Calculated properties

The (40-43) surface of Ru (space group P63/mmc) (unreconstructed, terrace ending in a close pair of planes, vicinal to (10-11), lowest-energy edge termination in PBEsol, whose least coordinated atom is Ru with 8 neighbours) was studied in RPBE on rescaled PBEsol geometries (remark: not checked against measurements), where its work function equals 4.70 eV. When Ru (hcp, P63/mmc) is measured, the work function is 4.8 eV (polycrystal).
Within harmonic transition-state theory on rev-vdW-DF2, *MoO₂Br₂ → *MoOBr₂ + *O on NH*-precovered Mo(110), 7.1 NH* nm⁻² (in-plane cell area 1.12 nm²) (remark: this method missed its lab check on clean surfaces' barriers; the layer has a lower arrangement that the search missed; the layer rearranges into a higher form than its reference, and a lower one may exist; the search may have missed a lower arrangement of the layer; may be too fast, as any rise to the separated fragments isn't counted) is found to have a log10 of the reaction probability per collision from the gas (300 °C, if the layer doesn't block it) of 0.0.
Within HSE, diffusion of interstitial B in rhombohedral LAO (path: the lowest for long-range travel within one plane, charge +3) (remark: rough, as the host's stress is far from linear; a rival form or path lies close; depends on the cell's size; not checked against measurements) is found to have a migration volume (positive if pressure raises the barrier) of 3.9 Å³, a slope of the migration barrier with tensile biaxial strain in the (001) plane of 162 meV/%, a slope of the migration barrier with tensile strain under uniaxial stress along [100] (minimum over orientations) of -84 meV/% and a slope of the migration barrier with tensile strain under uniaxial stress along [100] (maximum over orientations) of 191 meV/%.
Hf replacing Pt at the coherent twin interface with (111) twin plane in platinum (space group Fm3̄m) was studied in r²SCAN (remark: not checked against measurements), where its segregation energy (on the site nearest the fault plane, negative if bound) equals -0.033 eV and its segregation energy (on the lowest site near the fault, negative if bound) equals -0.093 eV.
Within transition-state theory on r2SCAN+rVV10, one Kr atom in Al₂O₃ with an amorphous structure (in the ring of 5 Al and 5 O forming one cell's limiting constriction, whose centre lies 1.22 Å from the nearest atom of the undistorted network, shortest contact 2.44 Å for Kr···O) (remark: not checked against measurements; a learned potential made the glass; bonds of the glass change; uncertain by an order of magnitude or more; a real film may be far more permeable) is found to have a log10 of the permeability in mol/(m s Pa) (that cell's, dilute gas, 25 °C) of -109.4, a log10 of the permeability in mol/(m s Pa) (that cell's, dilute gas, 200 °C) of -74.3 and a log10 of the permeability in mol/(m s Pa) (that cell's, dilute gas, 400 °C) of -56.5.
aqueous Si-Cl bond hydrolysis in the halogen-etched Si model cluster Si(SiH₃)₃-Cl (associative mechanism, in pure water, 3 extra water molecules treated explicitly) was studied in DLPNO-CCSD(T)/CBS//B3LYP-D4 plus ωB97M-V/SMD solvation (remark: this method missed its lab check), where its Gibbs energy of the reactant complex relative to the separated reactants (25 °C) equals 26.3 kJ/mol, its Gibbs energy of the intermediate relative to the separated reactants (adduct, 25 °C) equals 30.2 kJ/mol, its Gibbs energy of the second transition state relative to the separated reactants (Si-Cl breaks and H transfer, 25 °C) equals 39.2 kJ/mol and its Gibbs energy of the product complex relative to the separated reactants (25 °C) equals 19.4 kJ/mol.
Within HSE, Zn on In's site in bixbyite In2O3 (space group Ia-3) (charge 0, spin 1/2, on the In site with 6 O at a mean 2.19 Å, about C2 symmetry, nucleus: In with 6 O at 2.17 to 2.22 Å, 4.69 Å from the atom with the most spin, mean of 2 alike) (remark: a lower, rearranged state exists; the isotropic part lacks core polarization) is found to have an isotropic ¹¹⁵In hyperfine coupling a of -10.8 MHz and an axial ¹¹⁵In hyperfine coupling b (A∥ = a + 2b) of 0.23 MHz.
gas-phase negative ion formation via e⁻ + AsH(SiH₃) → As(SiH₃) + H⁻ was studied in r2SCAN-D4//ωB97X-D3(BJ) (remark: not checked against measurements), where its thermochemical threshold energy at 0 K equals 2.24 eV.
The reaction [C2H3O2]* + MoOCl4 → Cl* + [C2H3O2]MoOCl3 at a full inhibitor layer of acetic acid (bound by AcOH + OH* → C2H3O2* + H2O; 3.4 per nm²), less one molecule per cell, on amorphous SiO₂ with 4.1×10¹⁴ OH/cm² (lateral cell area 1.45 nm², under 10 Pa of gas) was studied in transition-state theory on HSE06-D3(BJ)//r2SCAN+rVV10 (remark: not checked against measurements; from a constrained structure, not a true saddle; one patch of a glass that a learned potential made; the slab has a lower form; with estimated vibrations), where its log10 of the rate constant of the reaction from the adsorbed state in s⁻¹ (400 °C) equals -2.3.
Within PBE0-D3(BJ)//ωB97X-D3(BJ), the gas-phase dissociative electron attachment e⁻ + SbCl2(SMe) → SbCl2 + SMe⁻ (remark: not checked against measurements) is found to have a thermochemical threshold energy at 0 K of 0.82 eV.
A Ga atom (bonded to 4 O; 3.29 Å from the defect) at interstitial H (charge +1; as a hydroxyl; nearest metals In at 2.7 Å, In at 2.7 Å, In at 2.9 Å, Ga at 2.9 Å and In at 3.0 Å) in amorphous In-Ga-O with In:Ga = 1:1 was studied in r²SCAN (remark: such values missed their lab check; a learned potential made the glass), where its quadrupole coupling C_Q of ⁷¹Ga equals -15.8 MHz and its field-gradient asymmetry η equals 0.36.
The B_Si-Ga_Si associate in silicon-I (charge -1, spin 1/2, about C3v symmetry, nucleus: B with 3 Si at 2.05 Å and 1 Ga at 2.32 Å, part of the defect and with the most spin) was studied in HSE (remark: probably depends on the cell's size), where its quadrupole coupling eQVzz/h of ¹¹B equals 1.27 MHz, its field-gradient asymmetry η equals 0.00, its net spin on the atom (in its Voronoi cell) equals 0.238 electrons, its net s spin on the atom (in its PAW sphere) equals 0.009 electrons and its net p spin on the atom (in its PAW sphere) equals 0.114 electrons.
Within r2SCAN on HSE06 geometries, the v_In defect in IGZO (space group P2/m) (Ga and Zn ordered in rows, charge 0, spin 1/2, on the In site with 6 O at a mean 2.19 Å, about C1 symmetry, nucleus: O with 1 O at 1.31 Å and 1 In at 2.41 Å, part of the defect and with the most spin) (remark: the state is in doubt) is found to have a net spin on the atom (in its Voronoi cell) of 0.484 electrons.
wurtzite-structure AlN containing 16.7 at.% magnesium and 16.7 at.% zirconium relative to total cations ((0001) film, +1% epitaxial strain, one Al₃₂Mg₈Zr₈N₄₈ SQS supercell) was studied in GGA-PBEsol (remark: not checked against measurements), where its lattice constant a equals 3.283 Å and its lattice constant c equals 4.973 Å.
an isolated He⁰–As⁰ atom pair (lowest electronic state found, head-on collision, vs. center-of-mass energy) was studied in scalar-relativistic Hartree-Fock (remark: not checked against measurements), where its distance of closest approach (at 1000 eV) equals 0.2316 Å and its distance of closest approach (at 3000 eV) equals 0.1319 Å.
Within scalar-relativistic Hartree-Fock, an isolated Mg⁰–Mn⁰ atom pair (lowest-lying state found, measured from the free-atom dissociation limit) (remark: not checked against measurements) is found to have an interaction energy (0.15 Å apart) of 10322.3 eV, an interaction energy (0.2 Å apart) of 5883.4 eV, an interaction energy (0.25 Å apart) of 3713.1 eV, an interaction energy (0.3 Å apart) of 2528.7 eV, an interaction energy (0.35 Å apart) of 1718.6 eV and an interaction energy (0.4 Å apart) of 1189.3 eV.
the aqueous cleavage of the Ge-O bond of Ge(OH)3-OSiH3 (a cluster model of SiGe's oxide) by HF with H3O⁺ (3 further explicit waters, etchant at 1 mol/L, its parts already together, associative path) was studied in ωB97M-V/SMD//B3LYP-D4 (remark: this method missed its lab check; the change with temperature is unreliable), where its Gibbs energy barrier at 80 °C (largest rise from the reactants or any minimum reached first) equals 50.8 kJ/mol and its log10 of the Eyring rate per bond in s⁻¹ (80 °C, 1 mol/L of preassociated etchant) equals 5.4.
Within ωB97M-V/SMD//B3LYP-D4 with no outer waters, the stepwise complex formation [SiF₅(H₂O)]⁻ + F⁻ ⇌ [SiF₆]²⁻ + H₂O in water (remark: this method missed its lab check; the method's mean absolute error on like measurements is 8.1 log units) is found to have a log10 of the binding constant at 25 °C of 15.5 and a standard Gibbs energy of reaction at 25 °C of -88.4 kJ/mol.
Tetraisopropoxohafnium adsorbed on a full inhibitor layer of acetylacetone (enol) (bound by Hacac → C5H7O2* + ½ H2; 2.7 per nm²) on bare W(110) (1.48 nm² cell, gas at 10 Pa) was studied in transition-state theory on r2SCAN+rVV10 (remark: not checked against measurements; with estimated vibrations), where its log10 of the equilibrium fractional coverage by the intact molecule, ignoring reactions (250 °C) equals -8.0.
the gas-phase dissociative ionization e⁻ + Rh(MeCp)(C4H6) → Rh(C4H6) + MeCp⁺ + 2 e⁻ (ligand: butadiene) was studied in B2GP-PLYP-D3(BJ)//ωB97X-D3(BJ) (remark: not checked against measurements; a ground state's spin is unsure), where its thermochemical threshold energy at 0 K equals 12.69 eV.
the gas-phase dissociative ionization e⁻ + Mo(NtBu)(NMe2) → Mo(NMe2) + NtBu⁺ (rearranged) + 2 e⁻ was studied in B2GP-PLYP-D3(BJ)//ωB97X-D3(BJ) (remark: not checked against measurements), where its thermochemical threshold energy at 0 K equals 11.08 eV.
an asymmetric Σ3 (110)/(114) [11̄0] tilt boundary in diamond-cubic germanium was studied in r²SCAN (remark: may depend on the cell's size), where its shortest Ge-Ge distance equals 2.40 Å.
gas-phase negative ion formation via e⁻ + HfClBr → HfBr⁻ + Cl was studied in CCSD(T)//ωB97X-D3(BJ) (remark: not checked against measurements), where its thermochemical threshold energy at 0 K equals 4.61 eV.
The Si_N defect in wurtzite aluminum nitride (spin magnetic moments of 3 and 2 μB in charge states +2 and +1, respectively) was studied in HSE (remark: the spin is unsure; such energies were too low in their lab check), where its vertical emission energy if radiative (electron capture at charge +2) equals 3.18 eV, its vertical photoionization energy (electron release from charge +1) equals 4.64 eV, its vertical emission energy if radiative (hole capture at charge +1) equals 0.95 eV and its vertical photoionization energy (hole release from charge +2) equals 2.42 eV.
an isolated Rh⁰–Ba⁰ atom pair (lowest electronic state found, head-on collision, vs. center-of-mass energy) was studied in scalar-relativistic MP2 (remark: not checked against measurements; far from CCSD(T), as second order isn't enough), where its distance of closest approach (at 1 eV) equals 1.756 Å, its distance of closest approach (at 3 eV) equals 1.709 Å and its distance of closest approach (at 10 eV) equals 1.602 Å.
An O atom (bonded to 2 In, 1 Ga and 1 Zn; 2.36 Å from the defect) at interstitial H (charge -1; as a hydroxyl; nearest metals Zn at 2.5 Å, In at 2.6 Å, Ga at 2.6 Å, Zn at 2.6 Å and Zn at 2.7 Å) in In-Ga-Zn oxide (amorphous, 2:1:2 metal atomic ratio) was studied in r²SCAN (remark: such values missed their lab check; a learned potential made the glass; it may ionize in a larger cell; metals trap two of the electrons, and in HSE06 such forms are almost never as stable as charge +1), where its quadrupole coupling C_Q of ¹⁷O equals 2.72 MHz and its field-gradient asymmetry η equals 0.59.
Within optB88-vdW//rev-vdW-DF2, cyclo-[CCCHCHCH] on Si-terminated Mo₃Si(110) (remark: the same calculation in rev-vdW-DF2 missed its lab check) is found to have a formation energy (against CH4(g) and H2(g)) of 5.84 eV.
Within r2SCAN-D4//ωB97X-D3(BJ), gaseous ZrEt⁻ (triplet, anion of: ethylzirconium) (remark: the singlet is spin-contaminated, so the true gap is probably about twice this) is found to have an electronic energy of the singlet relative to the triplet of 0.20 eV.
gaseous GaCl2(NMe2) (name: dichloro(dimethylamido)gallium) was studied in ωB97M-V//ωB97X-D3(BJ), where its N 2p share of the orbital emptied by vertical ionization equals 70 %, its H 1s share of the orbital emptied by vertical ionization equals 17 % and its root-mean-square radius of the orbital emptied by vertical ionization equals 1.6 Å.
Within r2SCAN+rVV10, a slab model of the monoclinic ZrO₂ (010) surface (P21/c, free-standing, 6 cation layers) (2 F in place of one O, substitution density 2 per 27 Å² on each surface) (remark: the same calculation in HSE06 missed its lab check; the k-mesh can miss a band edge) is found to have an ionisation energy (from the bulk band edge, mean of both faces) of 9.04 eV.
Within ωB97M-V//ωB97X-D3(BJ), gaseous Rh(acac)(C2H4)2⁺ (cation of: (acetylacetonato)bis(ethylene)rhodium) is found to have a ground-state spin multiplicity of 2.
Within RPBE//rev-vdW-DF2, Al(N(CH3)2)2(EtCp) adsorbed on Al/Ni-terminated NiAl(110) (remark: the same calculation in rev-vdW-DF2 missed its lab check) is found to have an adsorption energy (negative if bound) of -0.32 eV and a formation energy (against Al(s), CH4(g), NH3(g) and H2(g)) of 12.16 eV.